Calculated properties

| compound | case | functional | remark | ¹⁷O QCC (C_Q) [MHz] |
|---|---|---|---|---|
| amorphous gallium-zinc oxide (2:1 Ga:Zn) | O atom (bonded to 3 Ga; 3.58 Å from the defect) at interstitial H (charge -1; as a hydroxyl; nearest metals Ga at 2.4 Å, Zn at 2.5 Å, Zn at 2.7 Å, Ga at 3.2 Å and Ga at 3.2 Å) | HSE06 on r2SCAN geometries | such values missed their lab check; a learned potential made the glass; metals trap two of the electrons | 6.35 |
| amorphous In-Ga-Zn oxide (In:Ga:Zn = 2:3:1) | O atom (bonded to 2 In and 1 Ga; 3.03 Å from the defect) at interstitial H (charge +1; as a hydroxyl; nearest metals Ga at 2.5 Å, In at 2.6 Å, In at 2.6 Å, In at 2.8 Å and Zn at 3.2 Å) | LAK on r2SCAN geometries | such values missed their lab check; a learned potential made the glass; includes a lasting rearrangement of the glass | 3.49 |